DFT results

compound & functional & shortest interfacial contact distance [Å] \\
\hline
α-Co2Si (001) on orthorhombic LaYO3 (001) & r2SCAN+rVV10 & 1.74 \\